DFT (r2SCAN) predicts that LaRhC2 [P41] has a modulus of elasticity in shear of 57.4 GPa and a Young's modulus (Y) of 153 GPa.

DFT (r2SCAN) predicts that the (110) surface of LaY3N4 [Pmn21] has a surface energy of 1.11 J m-2.

DFT (r2SCAN) predicts that K2Ba2(O2)3 [I213] has an average volume per atom of 16.9 Å³/atom.

DFT (r2SCAN) gives Ti4Ni2N [Fd-3m] a bulk modulus of 195 GPa.

DFT (r2SCAN) gives NaCa14B5N15 [P4/m, #83] a formation energy per atom of -1.19 eV/atom.

DFT (r2SCAN) gives Ba2B2O5 (barium pyroborate) [Pbcn, #60] a crystal density of 5.05 g/cm3, a formation energy ΔEcp relative to the most competing phases of 24 meV atom⁻¹ and a cohesion energy of 6.36 eV/atom.

r2SCAN+rVV10 gives Ba3VSe5 [I4/mcm] a maximum local moment m_max of 0.96 μB, a spontaneous magnetization of 0.00 T and an E(lowest non-FM order) − E(FM) of -2 meV per magnetic atom.

r2SCANh gives PdIn7V7O28(SO4) [P1, #1] an average volume per atom of 13.3 Å³/atom.

DFT (r2SCAN) gives CdBe3Te4 [P-43m, #215] an optical dielectric constant calculated with r2SCAN of 7.08.

r2SCAN+rVV10 gives SnOF2 [Cmcm] a computed band gap of 3.18 eV.

r2SCAN+U predicts that Ba2BiCuO6 [Fm-3m] has a net magnetic moment μ of 0.00 μB/atom.

DFT (r2SCAN) predicts that the (100) surface of spinel LiTi2O4 [Fd-3m] (remark: on (100), next to O and Ti) has a kinetic barrier to dissociative adsorption of H2 gas with the r2SCAN meta-GGA of 0.64 eV, an activation barrier Ea for H2(ads) dissociation calculated with the r2SCAN functional of 0.77 eV, a H2 dissociation TS energy (r2SCAN) of 0.64 eV and a r2SCAN dissociative adsorption energy of H2 (adjacent fragments) of 0.36 eV.

DFT (r2SCAN) predicts that TiNb4Si2Sb [I4/mcm, #140] has an average vacancy-set energy of 2.36 eV.

r2SCAN+rVV10 gives DyAl3C3 [Pnma] a formation energy per atom of -0.46 eV/atom.

DFT (r2SCAN) gives a DyPaO4(111) slab [P42/mmc, #131] a surface energy of 1.19 J m-2.

DFT-PBEsol gives a CaMgCu2Al2(201) slab [Cmmm, #65] a surface energy of 1.08 J m-2.